Simulation summary

[HSE06 on r²SCAN geometries] amorphous In-Ga-Zn oxide (In:Ga:Zn = 2:3:1), Ga atom (with a share of the trapped electrons; neighbours O at 1.94, 1.97 and 2.03 Å; nearest metal In at 2.80 Å; 4.64 Å from the defect) at interstitial H (charge -1; as a hydroxyl; nearest metals Zn at 2.4 Å, Zn at 2.5 Å, In at 2.6 Å, Ga at 2.9 Å and Ga at 3.3 Å) (remark: such values missed their lab check; a learned potential made the glass; metals trap two of the electrons, and in HSE06 such forms are almost never as stable as charge +1; includes a lasting rearrangement of the glass): quadrupole coupling C_Q of ⁷¹Ga = -19.2 MHz, field-gradient asymmetry η = 0.78
[LAK on r²SCAN geometries] amorphous Ga-Zn oxide (Ga:Zn = 2:1), Ga atom (bonded to 4 O; 3.79 Å from the defect) at an O vacancy (charge 0; the missing O was bonded to 3 Ga; nearest metals Ga at 1.5 Å, Ga at 1.9 Å, Ga at 2.2 Å, Ga at 3.1 Å and Zn at 3.4 Å) (remark: such values missed their lab check; a learned potential made the glass; includes a lasting rearrangement of the glass): quadrupole coupling C_Q of ⁷¹Ga = 7.4 MHz